hybrid DFT (HSE06) gives BaYNO (Pca21, No. 29) a computed Eg of 2.87 eV.

DFT (PBEsol) predicts that a (11-20)-oriented Fe2PtNi surface (R-3m, No. 166) (slab thickness = 3.9 Å) has an average nearest-neighbor distance ⟨dNN⟩ of 2.408 Å, a film thickness measured between the outermost atomic centers of 2.743 Å and a minimum distance between any two atoms of 2.218 Å.

r²SCAN+SOC predicts that Pd3PtAu2Zn2 (I4mm, No. 107) has an electronic density of states near the Fermi level (within about 0.4 eV) of 0.302 states/eV per atom.

r²SCAN+D3(BJ) gives a Zn atom occupying a Ga lattice site (site 2 of 8) in Ga8Se5S3 (P3m1, No. 156) (site fraction 1/24) a ΔE_sub of 0.69 eV.

r²SCAN+SOC predicts that Al substituting for Ge in a sheet of SnGeTe3 (1 in 6) has a vacuum work function of 4.98 eV.

DFT (r2SCAN) gives an As atom occupying a Si lattice site (site 2 of 2) in Mg2Si (dimagnesium silicide) (P-62m, No. 189) (site fraction 1/18) (remark: doubtful) a ΔE_sub of -1.49 eV.

DFT (PBEsol) gives a Mg atom occupying a Ta lattice site in TaSi2 (tantalum disilicide) (P3212, No. 153) (site fraction 1/9) an electronic density of states near the Fermi level (within about 0.4 eV) of 0.281 states/eV per atom.

hybrid DFT (HSE06) predicts that Lu2MoO6 (I-42m) has an atomic volume of 13.6 A^3/atom.

HSE06+D3 gives a sheet of InSeF (C2/m) (1 layer) an E_vac − E_CBM of 3.83 eV.

MS1 predicts that B substituting for C in Ti2CSb (R-3m) (1 in 7) has an electronic density of states near the Fermi level (within about 0.4 eV) of 0.781 states/eV per atom.

DFT (r2SCAN) gives a (110)-oriented Zr2FePd surface (P4/mmm, No. 123) (slab thickness = 6.8 Å) a vacuum work function of 3.83 eV.

DFT (LDA) gives TiPd4 (I4/m, No. 87) (remark: doubtful: it includes the strain energy of another functional's geometry) a formation enthalpy of -0.49 eV per atom.

N12 predicts that A15 V3Ir (Pm-3n, No. 223) has an electronic density of states near the Fermi level (within about 0.4 eV) of 0.899 states/eV per atom.

DFT (r2SCAN) predicts that a (110)-oriented RuFeP4 surface (P2/m, No. 10) (slab thickness = 12.2 Å) has a vacuum work function of 5.00 eV.

HSE12 gives a neutral Sn vacancy in PtSnTe (Pca21) (24-atom cell) an electronic density of states near the Fermi level (within about 0.4 eV) of 0.128 states/eV per atom.

WC gives the (100) surface of K2MgGeS4 (I-42m) (11.4 Å film) (remark: doubtful: it includes the strain energy of another functional's geometry) a surface formation energy of 0.34 J m⁻².

DFT (LDA) gives neutral Ti on the Al site (next to 8 Al and 4 Nb) in Ti3Nb3Al10 (Cmmm, No. 65) (32 atoms per supercell, pure elements as reference) (remark: doubtful: it includes the strain energy of another functional's geometry) a ΔEf of 0.08 eV.

DFT (PBEsol) gives the (101) surface of ZnAl2Se4 (I-42m) (14.6 Å film) an E_vac − E_CBM of 4.06 eV.

PET-OMAD-S (machine-learned potential) gives In7P2As2Sb3 (R3m, No. 160) a formation enthalpy of -0.11 eV per atom.

r²SCAN+D3(BJ) predicts that an I atom occupying a Se lattice site (3-fold site) in As2SSe2 (C2/m, No. 12) (site fraction 1/12) has a computed HOMO-LUMO gap of 0.059 eV.

hybrid DFT (HSE06) gives the (110) surface of WCo3Al2 (P4/mmm) (3.9 Å film) (remark: doubtful: it includes the strain energy of another functional's geometry) a surface formation energy of 2.08 J m⁻².

DFT (PBEsol) predicts that a Br atom occupying a Zn lattice site (site 1 of 2) in β-zinc diphosphide (P21/c, No. 14) (site fraction 1/16) has a ΔE_sub of 2.75 eV.

hybrid DFT (HSE06) gives a Pb atom occupying an Al lattice site (site 3 of 4) in GaAl2N2P (P3m1, No. 156) (site fraction 1/16) an electronic density of states near the Fermi level (within about 0.4 eV) of 0.065 states/eV per atom.

PET-OMat-S (machine-learned potential) gives La6In2N (Fm-3m, No. 225) a wavenumber of the lowest-lying optical phonon at the Brillouin zone centre (negative if imaginary) of 31.90 cm⁻¹.